Y2Sc2ZrP3 [Cmcm]
functional: r²SCAN+rVV10
formation energy: -1.3 eV per atom

Sc3CuO6 [Ibca]
functional: DFT-r2SCAN
formation energy: -3.0 eV per atom

AlGa5Mo12Ta6B24 [Pmm2]
functional: DFT-r2SCAN
formation energy: -0.5 eV per atom

CuSrF4 [I4/mcm]
functional: DFT-r2SCAN
formation energy: -3.1 eV per atom

ZrB3 [P63/mmc]
functional: DFT-r2SCAN
formation energy: -0.4 eV per atom

Ag5H2F12 [C2/m]
functional: DFT-r2SCAN
formation energy: -1.4 eV per atom

CoBaTe3 [P21/c]
functional: DFT-r2SCAN
formation energy: -0.9 eV per atom

MoTaSe4 [Pmmn], no spin
functional: r²SCAN+rVV10
formation energy: -0.8 eV per atom

FeHfAs2 [P4/nmm]
functional: r²SCAN+rVV10
formation energy: -0.6 eV per atom

TiAl2O5 [C2/c]
functional: DFT-r2SCAN
formation energy: -3.3 eV per atom
observed: TiAl2O5 (Cmcm): formation enthalpy -2625.5 kJ/mol, or -3.4014 eV/atom (298 K)

Mg2FeCoGe2 [P-4m2]
functional: DFT-r2SCAN
formation energy: -0.2 eV per atom

Ni3Ge2 [P-6m2], no spin
functional: DFT-r2SCAN
formation energy: -0.2 eV per atom

RuFeCoNi3O8 [R3m]
functional: r²SCAN+U
formation energy: -1.3 eV per atom

Hf2GaO4 [P1]
functional: DFT-r2SCAN
formation energy: -3.2 eV per atom

Al5Sb4P [P21]
functional: r²SCAN+rVV10
formation energy: -0.3 eV per atom

BeGeN2 [Pna21]
functional: DFT-r2SCAN
formation energy: -0.8 eV per atom

FeCaO3 [Pnma]
functional: DFT-r2SCAN
formation energy: -2.3 eV per atom

MnCoYF7 [Pna21]
functional: r²SCAN+U
formation energy: -3.4 eV per atom

CoMoP4 [P21212]
functional: r²SCAN+rVV10
formation energy: -0.4 eV per atom

Au2FeZr5 [P4mm]
functional: DFT-r2SCAN
formation energy: -0.3 eV per atom

Zr(CO3)2 [Pbcn]
functional: r²SCAN+rVV10
formation energy: -2.2 eV per atom

Zr2HfN4 [Pnma]
functional: DFT-r2SCAN
formation energy: -1.8 eV per atom

Mo4CoS8 [P3m1]
functional: DFT-PBEsol
formation energy: -0.9 eV per atom

IrTiInO5 [P212121]
functional: r²SCAN+U
formation energy: -2.0 eV per atom